Computed values

compound, case, method, remark, segregation energy from a substitutional site in bulk Mo (negative if bound) [eV]
W solute at the Σ9(114)[1-10] STGB in bcc Mo, "on a Mo site at a distance of 2.1 Å from the grain boundary plane, 1 solute atom per 0.84 nm² of boundary", DFT (r2SCAN), this method missed its lab check, 0.05